Computed values

compound  symmetry  case  functional  remark  result
IrPt  Pm3̄m, no. 221  -  DFT (PBEsol)  -  density of states within about 0.2 eV of the Fermi energy 1.485 states/eV per atom
Ti₃Se₅S  -  freestanding sheet, +0.5% equibiaxial in-plane strain  DFT (PBE)  -  density of states within about 0.2 eV of the Fermi energy 0.237 states/eV per atom; E_strain 0.163 meV per atom; mean in-plane stress (σxx + σyy)/2 (negative in compression) 0.413 N/m
PdAu₃  I4/mmm, no. 139  uniaxial strain ∥ [001]: +0.75%  DFT (PBEsol)  -  density of states within about 0.2 eV of the Fermi energy 0.326 states/eV per atom; mean Fermi velocity ⟨vF⟩ 9.147 10⁵ m/s; E_strain 0.132 meV per atom; uniaxial stress (tension positive) 0.357 GPa
ordered Mg₀.₅Zn₀.₅Se  P4/mmm, no. 123  +6.75% shear, axes [110] and [001]  WC  doubtful  density of states within about 0.2 eV of the Fermi energy 0.147 states/eV per atom